DFT results

CuSn3Zn2O6 [#35]
functional: HSE06+D3(BJ)
net magnetic moment: 0.08 μB/atom

Nb2RuIrO8 [Imm2], +1.5% biaxial strain in the (001) plane
functional: PBEsol
net magnetic moment: 0.08 μB/atom

LiSmCu2P2 [#164]
functional: BEEF-vdW
net magnetic moment: 0.89 μB/atom

alpha-MnSO4, -3.6% biaxial strain parallel to (001), zero out-of-plane strain
functional: SCAN
net magnetic moment: 0.83 μB/atom

V2IrNi2Si4 [#156]
functional: r²SCAN
net magnetic moment: 0.21 μB/atom

Hf2FeSi [#63]
functional: HSE06
net magnetic moment: 0.21 μB/atom

Fe5PtPd3Ni [#99]
functional: SOGGA
net magnetic moment: 1.63 μB/atom

MnS2 [#164], +3.6% isotropic strain within the (0001) plane
functional: LDA
net magnetic moment: 0.86 μB/atom

BaFeRhO6 [#149]
functional: r²SCAN
net magnetic moment: 0.56 μB/atom

Hf3FeCo2 [#164], strained +2.25% in shear between [11-20] and [1-100]
functional: PBEsol
net magnetic moment: 0.30 μB/atom

Ca2CoZnO6 [C2/m], on the lattice of Ca2IrZnO6
functional: r²SCAN
net magnetic moment: 0.30 μB/atom

MnCoBi3 [#65]
functional: AM05
net magnetic moment: 0.78 μB/atom

Cr2FeGaN [#123], -1.2% isotropic strain within the (001) plane
functional: LDA
net magnetic moment: 0.27 μB/atom

Ba2CoLiN [#123], constrained to the Ba2CoAgN lattice
functional: PBEsol
net magnetic moment: 0.00 μB/atom

NaTbTe2 [R-3m]
functional: PBEsol
net magnetic moment: 1.50 μB/atom

Mn2Fe5Pt [P4mm]
functional: r²SCAN
remark: doubtful: the cell isn't fully relaxed
net magnetic moment: 2.59 μB/atom